At the r2SCAN meta-GGA level, PuH3 in I4/mmm shows a calculated E_gap of 0.00 eV.
At the HSE06 hybrid DFT level, MgPtO3 in P6_322 shows a magnetic moment of 0.00 Bohr magnetons per atom.
According to r2SCAN meta-GGA, CaRhSi in P4/nmm (no spin) has an E_f of -0.89 eV atom⁻¹.
At the r2SCAN+rVV10 level, LiSnTeI in P4/nmm shows a calculated density of 5.25 g/cm3, an E_compound − E_competing phases of 30 meV per atom and a cohesive energy of the solid of 3.06 eV atom⁻¹.
At the r2SCAN meta-GGA level, TiSiP in P4/nmm shows an incompressibility of 144 GPa.
According to r2SCAN+D4, ScNbS2Br5 in C2/m has a calculated density of 4.02 g/cm3 and an E_compound − E_competing phases of 3 meV per atom.
At the r2SCAN+U level, Li3CoFe5F18 in P321 shows an E_compound − E_competing phases of 34 meV per atom.
According to r2SCAN meta-GGA, quadruple perovskite CaCu3Ti4O12 has a calculated density of 5.06 g/cm3, an E_compound − E_competing phases of 4 meV per atom and a cohesive energy of the solid of 5.91 eV atom⁻¹.
At the DFT (PBE) level, Ba2MnSbO6 in Fm-3m shows a magnetic moment of 0.00 Bohr magnetons per atom.
At the r2SCAN+U+rVV10 level, RbCoCl4 in C2/c shows a calculated minimum direct band gap of 0.56 eV.
At the r2SCAN+rVV10 level, K2NaBP2 in C2/m shows a calculated density of 1.81 g/cm3, an E_compound − E_competing phases of -7 meV per atom and a cohesive energy of the solid of 3.26 eV atom⁻¹.
At the r2SCAN+rVV10 level, BaCoS2 in P2_1/m shows a magnetic moment of 0.00 Bohr magnetons per atom.
According to HSE06 hybrid DFT, Si5O8Br4 in I-4 has a calculated E_gap of 6.45 eV.
According to r2SCAN meta-GGA, Pt2BeAl in P4/mmm has a magnetic moment of 0.00 Bohr magnetons per atom.
According to r2SCAN+rVV10, Na3LaS3 in Pm-3m has a calculated density of 2.68 g/cm3 and a cohesive energy of the solid of 4.10 eV atom⁻¹.
At the r2SCAN meta-GGA level, ScVRu2 in Fm-3m shows a volume per atom of 14.6 Å^3/atom.
According to r2SCAN+rVV10, CdMoBr6 in P312 has an E_f of -0.78 eV atom⁻¹.
According to r2SCAN meta-GGA, Sc2CoGa8 in P4/mmm has a calculated density of 6.60 g/cm3, an E_compound − E_competing phases of -3 meV per atom, a cohesive energy of the solid of 3.69 eV atom⁻¹ and a DOS(E_F) of 0.32 per eV per atom.
At the r2SCAN meta-GGA level, G-phase Hf6Co16Si7 shows a volume per atom of 12.4 Å^3/atom.
According to r2SCAN+rVV10, KInSnS4 in P2_1/m has a volume per atom of 26.3 Å^3/atom.
At the r2SCAN meta-GGA level, Na2TcF6 in P4_2/mnm shows a volume per atom of 13.9 Å^3/atom.
According to r2SCAN meta-GGA, ordered Rb0.5Li0.5YTe2 in R-3m has a calculated density of 4.88 g/cm3, an E_compound − E_competing phases of 4 meV per atom and a cohesive energy of the solid of 4.05 eV atom⁻¹.
According to HSE06 hybrid DFT, (H3PO)(PI3) in P1 has a calculated minimum direct band gap of 2.71 eV.
According to r2SCAN meta-GGA, Cs2GaH4I in P2_1/m has a calculated density of 3.73 g/cm3 and a cohesive energy of the solid of 2.49 eV atom⁻¹.
At the HSE06 hybrid DFT level, ThZnBiN in P4/nmm shows a calculated E_gap of 0.48 eV.
According to r2SCAN meta-GGA, Pb2YbF6 in P-62m has a calculated density of 8.98 g/cm3, an E_compound − E_competing phases of 39 meV per atom, a cohesive energy of the solid of 4.52 eV atom⁻¹ and a DOS(E_F) of 0.69 per eV per atom.
At the r2SCAN meta-GGA level, ScNiB4 in Cmmm shows an incompressibility of 220 GPa.
According to r2SCAN meta-GGA, PaNiGe in F-43m has a max. atomic moment of 0.44 Bohr magnetons, a J_s of 0.14 T, an absolute value of the spin polarization at E_F of 5 % and an energetic preference for ferromagnetism over the lowest-lying alternative ordering of 9.5 meV per magnetic atom.
According to r2SCAN+rVV10, Pb2Ge5O12 in R-3 has a magnetic moment of 0.00 Bohr magnetons per atom.
According to r2SCAN meta-GGA, YAsOSe2 in C2/c has an E_f of -1.78 eV atom⁻¹.
At the r2SCAN+rVV10 level, Cs2SiTe3 in C2/m shows a magnetic moment of 0.00 Bohr magnetons per atom.
At the r2SCAN+rVV10 level, Hf3Zr2FeSb3 in P-62m shows an E_f of -0.59 eV atom⁻¹.